In<sub>3</sub>Ga<sub>3</sub>NP<sub>4</sub>As [P1, No. 1], +0.75% biaxial strain in the (010) plane / r2SCAN+D4 / energy relative to the unstrained cell 1.183 meV/atom / mean in-plane stress, positive in tension 1.186 GPa
B20 CrGe [P213], +0.75% uniaxial strain along [111] / SevenNet-l3i5 (machine-learned potential) / energy relative to the unstrained cell 0.427 meV/atom / uniaxial stress, positive in tension 1.352 GPa
Pd<sub>2</sub>CoSn<sub>4</sub> [C2/m, No. 12], +3% biaxial strain in the (001) plane / PET-MAD-S 1.6 (machine-learned potential) / energy relative to the unstrained cell 10.96 meV/atom / mean in-plane stress, positive in tension 2.954 GPa
CaSiP2O8 [C2/c], -3.6% uniaxial strain along [001] / DFT (r2SCAN) / energy relative to the unstrained cell 7.390 meV/atom / uniaxial stress, positive in tension -5.524 GPa
WAu<sub>3</sub> [Pmmn, No. 59], +0.75% uniaxial strain along [010] / EAM (force field) / energy relative to the unstrained cell 0.255 meV/atom / uniaxial stress, positive in tension 0.612 GPa
LaAgIn<sub>5</sub> [P4/mmm, No. 123], -1.5% biaxial strain in the (001) plane / hybrid DFT (HSE06) / energy relative to the unstrained cell 2.806 meV/atom / mean in-plane stress, positive in tension -1.271 GPa
Ba3SrGe2O8 [Amm2], +4.5% shear strain between [100] and [010] / rigid-ion Morse (force field) / energy relative to the unstrained cell 3.222 meV/atom / shear stress 1.615 GPa
In<sub>2</sub>SnS [I-42d, No. 122], +4.5% biaxial strain in the (001) plane, other dimensions held / DFT (r2SCAN) / energy relative to the unstrained cell 32.34 meV/atom / mean in-plane stress, positive in tension 3.399 GPa